Computed values

| crystal | space group | system | method | remark | result |
|---|---|---|---|---|---|
| the reaction BH3* → BH2* + H* on Ru(10-15) precovered with 2.4 Me-amd per nm² | - | 1.69 nm² cell, Me-amd: N,N'-dimethylacetamidinate | rev-vdW-DF2 | not checked against measurements | reaction energy (each species adsorbed separately) -0.33 eV |
| a-InGaZnO4 | - | interstitial H (charge 0; as H on metal; nearest metals Zn at 1.7 Å, Zn at 2.7 Å, Zn at 2.8 Å, Ga at 2.9 Å and Zn at 3.0 Å) | HSE06 | not checked against measurements; a learned potential made the glass | energy relative to the mean of the two neighbouring charge states (positive if this form is never stable, counting only the hydride at -1) 2.08 eV |
| gas-phase oxidative addition NbCp(CO)3 + CH3OH → NbH(CH3O)Cp(CO)3 | - | - | PW6B95-D3(BJ)//ωB97X-D3(BJ) | the same calculation in ωB97M-V missed its lab check on activation energies | activation enthalpy at 298 K (from separated reactants, singlet path) 38.2 kJ/mol |
| a shorted capacitor of wurtzite Al0.86B0.14N (0001) between Rh(111) electrodes | - | 8 cation planes thick, ordered alloy with zigzag chains of the rarer cation, fcc Rh strained to fit the film, abrupt single-domain model, planes counted from the interface that the polarization points away from | r²SCAN+rVV10 | not checked against measurements | out-of-plane polar cation-anion offset in cation plane 1 0.50 Å; out-of-plane polar cation-anion offset in cation plane 2 0.54 Å; out-of-plane polar cation-anion offset in cation plane 3 0.54 Å; out-of-plane polar cation-anion offset in cation plane 4 0.54 Å; out-of-plane polar cation-anion offset in cation plane 5 0.54 Å; out-of-plane polar cation-anion offset in cation plane 6 0.55 Å |
| bare W(110) | - | C atom (bonded to 3 H and C, and to W of the surface; one of 2 alike) of intact adsorbed acetylacetone (enol), coverage 0.88 per nm² | PBEsol ΔSCF on r²SCAN+rVV10 geometries | not checked against measurements | core-level C 1s binding-energy shift (relative to C bonded to 3 H and C in gaseous Hacac, a mean over 2 such atoms, after adding the adsorbate-free surface's work function) -1.16 eV |
| lanthanum interstitial in amorphous Si4O5N2 | - | charge state +1, averaged over cells | r²SCAN+rVV10 on r²SCAN geometries | not checked against measurements; a learned potential made the glass; a lower path may be missing | barrier to migrate 10 Å from its lowest site 4.12 eV |
| nitrogen vacancy near the Al2SiO5/GaN(0001) interface | - | 4.1 Å into the GaN from interface 1 (Ga-face (0001) GaN against Al2SiO5), site bonded to 4 Ga | HSE06 | one site in one model; a metastable level; this method missed its lab check | transition level above valence band of GaN (+3/+2) 0.45 eV; transition level below conduction band of GaN (+3/+2) 2.76 eV; transition level above valence band of amorphous Al2SiO5 (+3/+2) 1.23 eV; transition level below conduction band of amorphous Al2SiO5 (+3/+2) 4.48 eV; transition level above valence band of GaN (+2/+1) 0.38 eV; transition level below conduction band of GaN (+2/+1) 2.83 eV |
| monoclinic HfO2 | P21/c | Lu on Hf's site next to Sc on Hf's site, charge -1, spin 1/2, about C1 symmetry, nucleus: O with 2 Hf at 2.03 to 2.12 Å and 1 Sc at 2.06 Å, 2.73 Å from the atom with the most spin | DD-PBE0 on HSE06 geometries | this charge is never the stable one | isotropic ¹⁷O hyperfine coupling a -10.4 MHz; axial ¹⁷O hyperfine coupling b (A∥ = a + 2b) -10.5 MHz; quadrupole coupling eQVzz/h of ¹⁷O -1.14 MHz; net spin on the atom (in its Voronoi cell) 0.061 electrons |
| aqueous cleavage of the Si-N bond of Si(OPO(OH)2)(OH)2-NHSiH3 (a cluster model of nitride in phosphoric acid) by F⁻ with NH4⁺ | - | with 3 extra water molecules treated explicitly, 1 mol L⁻¹ preassembled etchant, via an associative pathway | LC-ωPBE-D3(BJ)/SMD//B3LYP-D4 | this method missed its lab check; a deeper minimum may come first, from which it would be higher; ωB97M-V's Si-N barriers are far below those from measured etch rates | Gibbs energy barrier at 25 °C (largest rise from the reactants or any minimum reached first) 38.5 kJ/mol; log10 of the Eyring rate per bond in s⁻¹ (25 °C, 1 mol/L of preassociated etchant) 6.1 |
| Mg-Zr co-doped wurtzite Al0.75Sc0.25N with 2.08% Mg and 2.08% Zr on the cation sites | - | zero stress, one Al34Sc12ZrMgN48 SQS supercell, best unconstrained minimum-energy path found for switching 48 f.u. | HSE06 on r²SCAN+rVV10 geometries | not checked against measurements | switching barrier 70.1 meV per formula unit |
| 2-atom Sb cluster on the bare InP(110) surface | - | lowest-energy structure found, unreacted with the surface | GGA-PBEsol | the same calculation in r2SCAN+rVV10 missed its lab check | binding energy per atom against isolated adatoms (positive if bound) 0.41 eV; energy to detach one atom as an isolated adatom 0.83 eV; binding energy per atom against free atoms (positive if bound) 2.66 eV |
| wurtzite gallium nitride | P63mc | Mn_{Ga}–Sc_{Ga} complex, charge +2, spin 1, about Cs symmetry, nucleus: Ga with 4 N at 1.92 to 2.04 Å, 3.18 Å from the atom with the most spin, mean of 2 alike | HSE06 | the isotropic part lacks core polarization | isotropic ⁶⁹Ga hyperfine coupling a 25.0 MHz; axial ⁶⁹Ga hyperfine coupling b (A∥ = a + 2b) 1.98 MHz |
| monoclinic zirconia | P21/c | C_{O}–Ge_{Zr} complex, charge -1, spin 1/2, on the O site with 4 Zr at a mean 2.21 Å, about C1 symmetry, nucleus: C with 1 Ge at 1.91 Å and 3 Zr at 2.32 to 2.50 Å, part of the defect and with the most spin | r²SCAN on HSE06 geometries | this charge is never the stable one | net spin on the atom (in its Voronoi cell) 0.725 electrons |
| gaseous AlH2(OtBu) | - | name: (tert-butoxo)dihydridoaluminium | G0W0@ωB97X-D3(BJ)//ωB97X-D3(BJ) | not checked against measurements | binding energy of occupied level 2 (counted from the highest, with levels of like energy grouped) 10.5 eV; binding energy of occupied level 3 (counted from the highest, with levels of like energy grouped) 11.5 eV; binding energy of occupied level 4 (counted from the highest, with levels of like energy grouped) 12.7 eV; binding energy of occupied level 5 (counted from the highest, with levels of like energy grouped) 13.0 eV; binding energy of occupied level 6 (counted from the highest, with levels of like energy grouped) 13.3 eV; binding energy of occupied level 7 (counted from the highest, with levels of like energy grouped) 14.0 eV |
| amorphous GeS2 | - | reaction Ge-S + HCl → Ge-Cl + H-S of one molecule with one Ge-S bond, at one 2.35 Å bond picked for a low transition state, with the attacked Ge bonded to 2 S, and the leaving S to 2 Ge at an angle of 83° to the bond | r²SCAN+rVV10 | a learned potential made the glass | zero-point correction to the energy of the molecule beside the bond before it reacts (relative to the free gas and the empty glass) 0.04 eV |
| amorphous mixed oxide of indium, gallium and zinc in the atomic proportions 1:3:6 | - | O atom (bonded to 1 Ga and 2 Zn; 2.90 Å from the defect) at an O vacancy (charge 0; the missing O was bonded to 1 Ga and 3 Zn; nearest metals Zn at 1.4 Å, Ga at 1.6 Å, Zn at 2.4 Å, Zn at 2.6 Å and Zn at 3.3 Å) | r²SCAN | not checked against measurements; a learned potential made the glass; includes a lasting rearrangement of the glass; with the core hole its sign may differ | initial-state O 1s binding-energy shift (relative to its element's mean in the defect-free film) -0.52 eV; initial-state O 1s binding-energy shift (relative to the same atom without the defect) -0.26 eV |
| O in-diffusion at Si/Ti-terminated TiSi(210) | - | axes b < c < a, the most weakly bound atom of an adsorbed layer of 10.3 O atoms/nm² (10 per cell), with the others left on the surface, from its most stable site on the surface to that up to 2.15 Å deep | BEEF-vdW on rescaled rev-vdW-DF2 geometries | not checked against measurements | overall barrier (without zero-point energy) 0.65 eV |
| an O vacancy holding one H in amorphous In-La oxide (In:La = 5:1) | - | Fermi level at the conduction band minimum, against ½O2 and ½H2 | HSE06 | a learned potential made the glass; not checked against measurements | standard deviation over sites of the formation energy (charge +1) 0.28 eV |
| amorphous Ga-Zn oxide (Ga:Zn = 1:2) | - | Ga atom (neighbours O at 1.83, 1.84 and 1.87 Å; H at 1.62 Å; nearest metal Zn at 2.78 Å; 1.62 Å from the defect) at an O vacancy with one H 2.1 Å away (charge +1; as H on metal; the missing O was bonded to 3 Ga; the metals nearest to the vacant site are Ga at 1.9 Å, Ga at 2.2 Å, Ga at 2.4 Å, Zn at 2.6 Å and Zn at 2.7 Å) | HSE06 on r²SCAN geometries | such values missed their lab check; a learned potential made the glass; the sign means little, as η is near 1 | quadrupole coupling C_Q of ⁷¹Ga 10.0 MHz; field-gradient asymmetry η 0.94 |
| bond scission of adsorbed CH2CH(CH)O that gives CHCH(CH)O* and H* on iridium (100) | - | - | harmonic transition-state theory on optB88-vdW//rev-vdW-DF2 | the same calculation in rev-vdW-DF2 missed its lab check on barriers | log10 of the forward rate constant in s⁻¹ (200 °C) 6.5; log10 of the forward rate constant in s⁻¹ (300 °C) 7.7; log10 of the forward rate constant in s⁻¹ (400 °C) 8.6; log10 of the backward rate constant in s⁻¹ (300 °C, per site at unit coverages) 6.5 |
| monoclinic gallium oxide | - | Ti_{Ga}–Va_{Ga} complex, charge +1, spin 1/2, on the Ga site with 4 O at a mean 1.84 Å and the Ga site with 4 O at a mean 1.84 Å, about C2 symmetry, nucleus: Ga with 6 O at 1.92 to 2.10 Å, 1.99 Å from the atom with the most spin, mean of 4 alike | PBEsol on HSE06 geometries | the ground state is unsure; may be spin-contaminated; the isotropic part lacks core polarization | isotropic ⁶⁹Ga hyperfine coupling a -91.5 MHz; axial ⁶⁹Ga hyperfine coupling b (A∥ = a + 2b) -0.53 MHz |
| cubic aluminum antimonide | F-43m | C substituting for Sb at an intrinsic stacking fault (ISF) on (111), q = -1, with respect to the same defect in the bulk on the polar fault's low-energy side | PBEsol on rescaled r²SCAN geometries (VASP) | not checked against measurements; uncertain by about 0.005 eV from the potential step across the fault | site energy (0.5 Å from the fault's middle towards the anion face, in hexagonal stacking) 0.034 eV; site energy (3.1 Å from the fault's middle towards the cation face, in hexagonal stacking) 0.027 eV; site energy (4.0 Å from the fault's middle towards the anion face, in cubic stacking) 0.012 eV |
| iron at the coincidence-lattice interface between the (001) faces of Mo and TiN | - | solute coverage 1 atom per 0.79 nm², 8:9 coincidence cell, 45° rotation, TiN strained -0.7% and -0.7% | GGA-PBEsol | the same calculation in r2SCAN missed its lab check; an idealized interface, with no sites tried inside the TiN | Rice-Wang change in the work of separation per solute atom (negative if embrittling) (solute on the TiN fracture surface) 4.24 eV |
| amorphous Ga-Zn oxide (Ga:Zn = 2:1) | - | O atom (bonded to 2 Ga and 2 Zn; 3.33 Å from the defect) at interstitial H (charge -1; as a hydroxyl; nearest metals Zn at 2.4 Å, Ga at 2.4 Å, Ga at 2.4 Å, Zn at 2.5 Å and Ga at 2.6 Å) | HSE06 on r²SCAN geometries | such values missed their lab check; a learned potential made the glass; metals trap two of the electrons; includes a lasting rearrangement of the glass | quadrupole coupling C_Q of ¹⁷O 2.49 MHz |
| Al(dmap)(CH3) adsorbed on Al-terminated θ-CuAl2(001) precovered with 3.3 dmap per nm² | - | 1.83 nm² cell, dmap: 1-dimethylamino-2-propoxide | rev-vdW-DF2 | this method missed its lab check on clean surfaces | formation energy (against Al(s), CH4(g), H2O(g), NH3(g) and H2(g)) 4.75 eV |
| 2H-aluminum nitride | - | O_{N}–Si_{Al} complex, charge +1, spin 1/2, about Cs symmetry, nucleus: Al with 4 N at 1.87 to 1.92 Å, 3.02 Å from the atom with the most spin, mean of 2 alike | r²SCAN on HSE06 geometries | this charge is never the stable one; the isotropic part lacks core polarization | isotropic ²⁷Al hyperfine coupling a 31.8 MHz; axial ²⁷Al hyperfine coupling b (A∥ = a + 2b) 1.77 MHz |
| amorphous mixed oxide of indium, gallium and zinc in the atomic proportions 5:1:6 | - | Zn atom (bonded to 4 O; 2.97 Å from the defect) at an O vacancy (charge +2; the missing O was bonded to 1 In and 2 Zn; nearest metals In at 2.2 Å, Zn at 2.7 Å, Zn at 2.8 Å, Zn at 2.8 Å and Zn at 3.0 Å) | HSE06 on r²SCAN geometries | such values missed their lab check; a learned potential made the glass; includes a lasting rearrangement of the glass | quadrupole coupling C_Q of ⁶⁷Zn 21.4 MHz |
| rocksalt magnesium oxide | - | As_{Mg} center, charge-neutral paramagnetic centers with 1 unpaired electron, N_def = 1×10^20 cm^-3 | PBEsol (partly with r²SCAN force constants) + T-matrix and Boltzmann transport | the same calculation in r2SCAN missed its lab check; leaves out scattering by the defect's spin or reorientation | lattice thermal conductivity at 200 K 49.2 W/(m K); lattice thermal conductivity at 400 K 28.4 W/(m K); lattice thermal conductivity at 600 K 19.3 W/(m K) |
| WC | P-6m2 | WC-type structure, in tension along [10-11], other stresses relaxed | r²SCAN | - | stiffness of the softest long-wavelength acoustic wave (at 10% tensile strain) 96.7 GPa |
| the reaction TiBr4* → TiBr3* + Br* on Al-terminated γ-TiAl(110) precovered with 8.8 CH3 per nm² | - | 1.37 nm² cell | r²SCAN+rVV10//rev-vdW-DF2 | the same calculation in rev-vdW-DF2 missed its lab check on clean surfaces' barriers; the surface itself rearranges; counts from the reactant's rearranged layer; the top may be too high, as its layer is in a higher form than the reactant's; the search may have missed a lower arrangement of the layer; may include a further rebuilding of the surface; the layer is metastable; only an estimate, as no saddle converged; the slab's lower magnetic state isn't used | energy of the transition state relative to the gas-phase reactant 0.18 eV |
| F-for-O substitution in amorphous In-Ga oxide with 1 In to every 1 Ga | - | O site originally coordinated by Ga (1.83 Å) and two In (2.11 and 2.16 Å) | HSE06 (relaxed in HSE06) | a learned potential made the glass; not checked against measurements; one site in one model | Fermi level, counted upwards from the conduction band minimum, at which the ion takes two electrons and parts into a neutral O vacancy and a distant ion (charge +1) 0.61 eV |
| an extra Co atom in amorphous Nb2O5 | - | charge +1, Fermi level at mid-gap, mean over cells' lowest sites | PBEsol on r²SCAN geometries | not checked against measurements; a learned potential made the glass; an electronic state is unsure | solution energy (against bulk Co) 0.43 eV; solution energy (against a free Co atom) -5.39 eV |